{"compound": "SiOCH model surface of methylated a-SiO₂ (2.8 Si-CH₃/nm², 1.4 OH/nm²)", "system": "reaction O-H* + MoF6 → O-MoF5* + HF, 10 Pa gas pressure, 1.45 nm² cell", "method": "transition-state theory on rev-vdW-DF2//r2SCAN+rVV10", "remark": "this method missed its lab check on sticking probabilities; one patch of a glass that a learned potential made; the slab may have a lower form", "log10 of the net rate per site in s⁻¹, ignoring competing reactions (150 °C)": -6.5, "log10 of the net rate per site in s⁻¹, ignoring competing reactions (250 °C)": -5.4, "log10 of the net rate per site in s⁻¹, ignoring competing reactions (350 °C)": -4.6, "log10 of the net rate per site in s⁻¹, ignoring competing reactions (450 °C)": -4.0}
{"compound": "I* on Al-terminated γ-TiAl(110)", "method": "rev-vdW-DF2", "zero-point energy change on adsorption [eV]": 0.01, "net Bader charge on the adsorbate [e]": -0.71, "work function change on adsorption (one adsorbate per 1.37 nm²) [eV]": 0.19, "highest harmonic wavenumber of the adsorbate [cm-1]": 100}
{"compound": "polar orthorhombic HfO₂ (space group Pca2_1) with 6.25% of the cations replaced by Sc and 6.25% by Ta", "system": "zero stress, one Hf₂₈Sc₂Ta₂O₆₄ SQS supercell, coherent switching, oxygen moving across the cation planes, Pbcm pathway", "method": "r2SCAN+rVV10", "remark": "not checked against measurements", "switching barrier [meV per formula unit]": 161.0, "energy of the reversed state relative to the start, with the dopants left in place [meV per formula unit]": 0.6, "spontaneous polarization (half the charge switched along c) [μC/cm²]": 68.1}
{"compound": "bare (110)-oriented tungsten surface", "system": "N atom (bonded to C and N, and to W of the surface) of intact adsorbed 1,2,4-triazole, surface coverage 0.88 nm⁻²", "method": "PBEsol ΔSCF on r2SCAN+rVV10 geometries", "remark": "not checked against measurements", "core-level N 1s binding-energy shift (relative to N bonded to C and N in gaseous triazole, after adding the adsorbate-free surface's work function) [eV]": -2.08}
{"compound": "ZnInGaO₄", "space_group": "R3m", "system": "Ce(Ga) defect", "method": "DD-RSH-CAM", "remark": "not checked against measurements", "zero phonon line (hole capture at charge 0) [eV]": 3.85, "relaxation energy (hole capture at charge 0) [eV]": 1.19, "mean phonon energy (hole capture at charge 0) [meV]": 78, "lower bound on the Huang Rhys factor (hole capture at charge 0)": 15.3, "classical barrier to nonradiative capture (hole capture at charge 0) [eV]": 1.50, "emission peak if radiative (hole capture at charge 0) [eV]": 2.67}
{"compound": "the reaction HI* → H* + I* on Al/Sc-terminated Al3Sc(111)", "method": "r2SCAN+rVV10//rev-vdW-DF2", "remark": "the same calculation in rev-vdW-DF2 missed its lab check; the saddle is mainly another motion than the bond's breaking", "activation barrier from the adsorbed reactant [eV]": 0.09, "energy of the transition state relative to the gas-phase reactant [eV]": -0.43}
{"compound": "Si–N bond cleavage in the silicon nitride cluster model SiF₃-NHSiH₃ by two HF molecules in aqueous solution", "system": "3 extra explicit H2O, [preassociated etchant] = 1 M, associative mechanism", "method": "ωB97M-V/SMD//B3LYP-D4", "remark": "this method missed its lab check; no saddle was found, so a constrained structure stands in for it", "electronic energy of the fourth transition state relative to the separated reactants (Si-N breaks) [kJ/mol]": -89.1}
{"compound": "a-InGaZnO (In:Ga:Zn = 1:3:2)", "system": "O atom (bonded to 1 In, 1 Ga and 1 Zn; 4.00 Å from the defect) at interstitial H (charge -1; as a hydroxyl; nearest metals Zn at 2.6 Å, Ga at 2.6 Å, Ga at 2.7 Å, In at 3.3 Å and In at 3.3 Å)", "method": "HSE06 on r2SCAN geometries", "remark": "such values missed their lab check; a learned potential made the glass; metals trap two of the electrons, and in HSE06 such forms are almost never as stable as charge +1", "quadrupole coupling C_Q of ¹⁷O [MHz]": 4.88}
{"compound": "rutile TiO₂", "space_group": "P4₂/mnm", "system": "W(Ti) defect, charge +1, spin 1/2, about D2h symmetry, nucleus: Ti with 6 O at 1.94 to 2.00 Å, 3.6 Å from the atom with the most spin, mean of 4 alike", "method": "DD-PBE0 on HSE06 geometries", "remark": "hardly checked against measurements for such a metal", "isotropic ⁴⁷Ti hyperfine coupling a [MHz]": -4.02, "axial ⁴⁷Ti hyperfine coupling b (A∥ = a + 2b) [MHz]": -0.61}
{"compound": "Ru₂Al₃", "space_group": "I4/mmm", "system": "(111) single crystal, in-plane transport perpendicular to [11̄0], fully diffuse surface scattering (p = 0)", "method": "r2SCAN + a Boltzmann size-effect model", "remark": "not checked against measurements; its bulk resistivity comes from a calculation that missed its lab check", "square-wire resistivity at 295 K (5 nm wide) [μΩ cm]": 102, "square-wire resistivity at 295 K (10 nm wide) [μΩ cm]": 59.8, "square-wire resistivity at 295 K (20 nm wide) [μΩ cm]": 39.3}
{"compound": "WO₃", "space_group": "P2₁/c", "system": "Clᵢ defect, using elemental reference phases for the atomic chemical potentials", "method": "rev-vdW-DF2 with HSE06 band edges", "remark": "a lower state may be missing; not checked against measurements", "formation energy with Fermi level in mid gap [eV]": 1.49, "most stable charge with Fermi level in mid gap [e]": 1}
{"compound": "gas-phase ion-pair formation e⁻ + Ni(OH)(Me-amd) → Ni(OH)⁺ + Me-amd⁻ + e⁻", "system": "Me-amd: N,N'-dimethylacetamidinato", "method": "PBE0-D3(BJ)//ωB97X-D3(BJ)", "remark": "not checked against measurements", "thermochemical threshold energy at 0 K [eV]": 10.39}